DFT results

Compound  Symmetry  Method  Spin contribution to the Mo magnetic moment [Bohr magnetons]
Ir3Ge7-type Mo3Sb7  -  revPBE+D3  0.00
orthorhombic Br3Mo  Pmmn, no. 59  r2SCAN+rVV10  1.87